At the optB88-vdW//rev-vdW-DF2 level, SiH2CH3 adsorbed on Si-terminated IrSi(011) (axes b < a < c) precovered with 8.9 CH3 per nm² (1.57 nm² cell) (remark: the same calculation in rev-vdW-DF2 missed its lab check on clean surfaces; the layer has a lower arrangement that the search missed) shows a formation energy (against CH4(g), SiH4(g) and H2(g)) of -0.13 eV and a change in adsorption energy from the clean surface (positive if weaker) of 1.06 eV.
According to DD-PBE0, Cl interstitial defect in amorphous InGaZnO4, cooling rate = 3 K/ps (mean over sites, Fermi level at the conduction band minimum, against ½Cl2) (remark: a learned potential made the glass; not checked against measurements) has a formation energy (charge -1) of -1.09 eV.
At the HSE06 (relaxed in HSE06) level, one F atom replacing one O atom in amorphous In-Ga-Zn oxide (In:Ga:Zn atomic ratio 2:2:1) (at an O site originally bonded to In at 2.05 Å, In at 2.13 Å, In at 2.16 Å, Fermi level at the conduction band minimum, against ½F2 and ½O2) (remark: a learned potential made the glass; not checked against measurements; one site in one model; includes a lasting rearrangement of the glass) shows a formation energy (charge -1) of -0.39 eV.
At the optB88-vdW//rev-vdW-DF2 level, CCHCHCC on Al/Cu-terminated η2-CuAl(001) (axis setting b < c < a) (remark: the same calculation in rev-vdW-DF2 missed its lab check) shows a formation energy (against CH4(g) and H2(g)) of 7.04 eV.
According to optB88-vdW//rev-vdW-DF2, Zr(CH3C(CH2)CH3)Cp2Cl adsorbed on Al-terminated D023-ZrAl3(110) (remark: the same calculation in rev-vdW-DF2 missed its lab check) has a formation energy (against Zr(s), CH4(g), HCl(g) and H2(g)) of 9.56 eV.
At the RPBE//rev-vdW-DF2 level, atomic H adsorbed on Al/Rh-terminated RhAl(110) precovered with 5.9 AlCl per nm² (1.01 nm² cell) (remark: the same calculation in rev-vdW-DF2 missed its lab check on clean surfaces) shows a formation energy (against H2(g)) of 0.16 eV and a change in adsorption energy from the clean surface (positive if weaker) of 0.53 eV.
At the HSE06 (relaxed in HSE06) level, interstitial chlorine in amorphous gallium zinc oxide (Ga:Zn = 1:5) (at a site where it rests at charge -1 as a chloride ion, with Cl bonded to Zn at 2.38 Å, Zn at 2.41 Å, Zn at 2.67 Å, Fermi level at the conduction band minimum, against ½Cl2) (remark: a learned potential made the glass; not checked against measurements; one site in one model; includes a lasting rearrangement of the glass) shows a formation energy (charge -1) of -1.88 eV.
According to HISS, an O vacancy near the interface of HfO2/SiO2 on Si(001) (model 2) (2.8 Å into the amorphous SiO2 from interface 3, the second interface of SiO2 with HfO2, at a site bonded to 2 Si, Fermi level at the VBM of Si, against O2 molecules) (remark: one site in one model; not converged with the cell's size; not checked against measurements) has a formation energy (charge +2) of 7.00 eV.
According to r2SCAN, Ga_As near the HfO2/GaAs(110) interface (1.1 Å into the GaAs from interface 1, the upper (110) face of GaAs against HfO2, at a site bonded to 3 Ga + 1 Hf, Fermi level at the VBM of GaAs, against α-Ga and grey As) (remark: one site in one model; not converged with the cell's size; not checked against measurements) has a formation energy (charge -1) of 2.29 eV and a formation energy (charge -2) of 3.08 eV.
According to HISS, oxygen interstitial near the heterointerface of an amorphous ZrO2 film on amorphous Al2O3 (4.4 Å into the amorphous ZrO2 from interface 2, bonded to 2 O + 1 Zr at charge +2, bonded to 3 Zr at charge -2, Fermi level at the VBM of amorphous ZrO2, against O2 molecules) (remark: one site in one model; not checked against measurements) has a formation energy (charge +2) of -1.85 eV, a formation energy (charge +1) of -1.08 eV, a formation energy (charge 0) of 0.78 eV and a formation energy (charge -1) of 3.27 eV.
At the RPBE//rev-vdW-DF2 level, HCO adsorbed on the (10-15) surface of Ru precovered with 1.2 chd per nm² (1.69 nm² cell, chd: 1,3-cyclohexadiene) (remark: the same calculation in rev-vdW-DF2 missed its lab check on clean surfaces) shows a formation energy (against CH4(g), H2O(g) and H2(g)) of 1.97 eV.
According to RPBE//rev-vdW-DF2, atomic N on AlCl-precovered (6.6 nm⁻²) Al/Co-terminated CoAl(110) (0.91 nm² cell) (remark: the same calculation in rev-vdW-DF2 missed its lab check on clean surfaces) has a formation energy (against NH3(g) and H2(g)) of 1.08 eV and a change in adsorption energy from the clean surface (positive if weaker) of 0.46 eV.
At the r²SCAN+rVV10//rev-vdW-DF2 level, CH2OH adsorbed on the (111) face of rhodium with an existing adlayer of 1.3 acac/nm² (1.57 nm² cell, acac: acetylacetonate) (remark: the same calculation in rev-vdW-DF2 missed its lab check on clean surfaces; the slab's lower magnetic state isn't used) shows a formation energy (against CH4(g), H2O(g) and H2(g)) of 0.84 eV.
At the rev-vdW-DF2 level, CH3O adsorbed on Mo(110) precovered with 3.6 PF3 per nm² (1.12 nm² cell) (remark: this method missed its lab check on clean surfaces) shows a formation energy (against CH4(g), H2O(g) and H2(g)) of -0.72 eV and a change in adsorption energy from the clean surface (positive if weaker) of -0.19 eV.
At the rev-vdW-DF2 level, CHCHC adsorbed on Al-terminated Ni2Al3(10-11) (remark: this method missed its lab check) shows a formation energy (against CH4(g) and H2(g)) of 3.12 eV.
According to rev-vdW-DF2, SiH3SiH2 adsorbed on Si-terminated NbSi2(10-12) precovered with 9.1 Cl per nm² (1.53 nm² cell) (remark: this method missed its lab check on clean surfaces; the surface itself rearranges; the layer rearranges into a higher form than its reference, and a lower one may exist; an adsorbed state may be short-lived; the layer has a lower arrangement that the search missed; the search may have missed a lower arrangement of the layer; may include a further rebuilding of the surface) has a formation energy (against SiH4(g) and H2(g)) of 0.00 eV.
At the r²SCAN+rVV10//rev-vdW-DF2 level, an atom of hydrogen bound to the aluminum-terminated (110) face of Al3Ta already covered with 2.9 iodine atoms per square nanometer (1.4 nm² cell) (remark: the same calculation in rev-vdW-DF2 missed its lab check on clean surfaces) shows a formation energy (against H2(g)) of -0.34 eV and a change in adsorption energy from the clean surface (positive if weaker) of -0.39 eV.
According to HSE06, interstitial H near the interface of orthorhombic HfO2(100) on amorphous SiO2 (0.7 Å into the amorphous SiO2 from interface 1, bonded to 1 O at charge +1, bonded to 1 Si at charge -1, Fermi level at the VBM of orthorhombic HfO2, against H2 molecules) (remark: one site in one model; not checked against measurements) has a formation energy (charge +1) of -3.89 eV, a formation energy (charge 0) of 3.35 eV and a formation energy (charge -1) of 4.30 eV.
According to RPBE//rev-vdW-DF2, CH3CH(CH3)NCHCNC(CH3)CH3 adsorbed on Co/Si-terminated CoSi2(110) (remark: the same calculation in rev-vdW-DF2 missed its lab check) has a formation energy (against CH4(g), NH3(g) and H2(g)) of 9.86 eV.
According to RPBE//rev-vdW-DF2, SiFCH3(ads) on the mixed Mo–Si termination of tetragonal MoSi2(110) (remark: the same calculation in rev-vdW-DF2 missed its lab check) has a formation energy (against CH4(g), SiH4(g), HF(g) and H2(g)) of -0.94 eV.
At the rev-vdW-DF2 level, SiH3SiH2* on hfac-precovered Ir(211) (1.6 hfac/nm²) (1.82 nm² cell, hfac: hexafluoroacetylacetonate) (remark: this method missed its lab check on clean surfaces; a bond is so stretched that an adsorbate may be little more than its pieces) shows a formation energy (against SiH4(g) and H2(g)) of -2.22 eV.
At the HSE06 level, a V_Ge center in the near-interface region of SiO2-on-Si0.75Ge0.25(110) with Si0.75Ge0.25 strained in plane to Si (4.6 Å into the Si0.75Ge0.25 from interface 2, at a site bonded to 4 Si, Fermi level at the VBM of Si0.75Ge0.25, against Ge) (remark: one site in one model; the defect moves or rebonds away from this site; not checked against measurements) shows a formation energy (charge +1) of 3.18 eV.
According to rev-vdW-DF2, Hf(CpH)CpCl adsorbed on Hf/N-terminated HfN(100) (remark: this method missed its lab check) has a formation energy (against Hf(s), CH4(g), HCl(g) and H2(g)) of 6.55 eV.
According to rev-vdW-DF2, atomic H adsorbed on Ru/Si-terminated CsCl-type RuSi(110) precovered with 10.3 Si per nm² (0.97 nm² cell) (remark: this method missed its lab check on clean surfaces) has a formation energy (against H2(g)) of -0.34 eV and a change in adsorption energy from the clean surface (positive if weaker) of -0.12 eV.
According to rev-vdW-DF2, SiH2CH3 on Co/Si-terminated CoSi(100) with 8.5 preadsorbed Cl atoms/nm² (1.17 nm² cell) (remark: this method missed its lab check on clean surfaces; the surface itself rearranges; the layer rearranges into a higher form than its reference, and a lower one may exist) has a formation energy (against CH4(g), SiH4(g) and H2(g)) of 0.32 eV and a change in adsorption energy from the clean surface (positive if weaker) of 1.34 eV.
At the HSE06 level, substitutional Zn on an Hf site near the amorphous HfO2/amorphous In3GaZn2O8 interface (0.9 Å into the amorphous HfO2 from interface 2, at a site bonded to 8 O, Fermi level at the VBM of amorphous In3GaZn2O8, against hcp Zn and hcp Hf) (remark: one site in one model; includes a wider rearrangement of the stack; not converged with the cell's size; a hybrid's energy for a metal is a doubtful reference; not checked against measurements) shows a formation energy (charge +2) of 7.17 eV.
At the optB88-vdW//rev-vdW-DF2 level, ring adsorbate cyclo[C(CH3)(Si)CHCHCHCH] on ScSi(010) (Sc/Si-terminated, c < a < b) (remark: the same calculation in rev-vdW-DF2 missed its lab check; some starts fell apart, so it may be short-lived) shows a formation energy (against CH4(g), SiH4(g) and H2(g)) of 5.25 eV.
At the HISS level, interstitial H near the interface of Si3N4 on the polar faces of GaN (3.7 Å into the GaN from interface 1, the Ga face, (0001), of GaN against Si3N4, bonded to 1 N at charge +1, bonded to 2 Ga at charge -1, Fermi level at the VBM of GaN, against H2 molecules) (remark: one site in one model; not checked against measurements) shows a formation energy (charge +1) of -1.20 eV.
According to HISS, an As vacancy near the Al2O3/In-terminated InAs(001) interface (8.2 Å into the InAs from interface 2, the lower cation-terminated (001) face of InAs against Al2O3, at a site bonded to 4 In, Fermi level at the VBM of InAs, against grey As) (remark: one site in one model; includes a wider rearrangement of the stack; not checked against measurements) has a formation energy (charge -3) of 6.98 eV.
At the HISS level, N on O's site near the interface of Al2O3 on Al0.25Ga0.75N(0001) (1.0 Å into the amorphous Al2O3 from interface 1, the Ga face, (0001), of Al0.25Ga0.75N against Al2O3, at a site bonded to 2 Al + 1 Ga, Fermi level at the VBM of Al0.25Ga0.75N, against N2 molecules and O2 molecules) (remark: one site in one model; the defect moves or rebonds away from this site; not converged with the cell's size; not checked against measurements) shows a formation energy (charge +5) of -0.42 eV.
At the r2SCAN level, self-trapped holes (a peroxide at charge +2) in amorphous In-Ga oxide (In:Ga = 1:5) (on atoms within a few Å of an O site at the top of the valence band, originally bonded to Ga at 1.77 Å, Ga at 1.78 Å, Fermi level at the conduction band minimum, against the perfect film) (remark: a learned potential made the glass; not checked against measurements, and a related check on crystals missed; a single hole may be bound too weakly; one site in one model) shows a formation energy (charge +1) of 1.87 eV.
According to r2SCAN, substitutional Al on an In site near the amorphous Al2O3/amorphous In3GaZn2O8 interface (3.1 Å into the amorphous In3GaZn2O8 from interface 1, at a site bonded to 4 O, Fermi level at the VBM of amorphous In3GaZn2O8, against fcc Al and tetragonal In) (remark: one site in one model; includes a wider rearrangement of the stack; not checked against measurements) has a formation energy (charge 0) of -3.23 eV.